Computed values

Ag2TeCl6 (R-3) (-1% biaxial strain in the (11-20) plane) was studied in rev-vdW-DF2, where its calculated smallest direct gap equals 2.329 eV.

Within HSE06+D3, C30H18 (C2/c) (at 6 GPa) is found to have a calculated smallest direct gap of 1.390 eV.

Fr2 Sb3 (#69) (with the lattice vectors of Fr2Bi3) was studied in PBEsol (remark: doubtful: the gap is so narrow that the bands may be crossed or inverted), where its calculated smallest direct gap equals 0.080 eV.

GaAl3B2N6 (P3m1) (at 10 GPa) was studied in rSCAN, where its calculated smallest direct gap equals 4.414 eV.

Pt4 S3 Se7 Sn1 (#156) ((0001) biaxial strain, ε = -1.5%) was studied in HSE06+D3, where its calculated smallest direct gap equals 1.325 eV, its energy relative to the unstrained cell equals 5.626 meV/atom and its mean in-plane stress, positive in tension equals -2.838 GPa.

Br6 C2 Se1 (#11) (at p = 3 GPa) was studied in HSE06+D3(BJ), where its calculated smallest direct gap equals 1.539 eV.

Within HSE06, C6 N6 Na2 Pt1 (#162) is found to have a calculated smallest direct gap of 7.289 eV.

Within HSE06, As4 Ga4 Hg1 S1 (#160) is found to have a calculated smallest direct gap of 1.126 eV.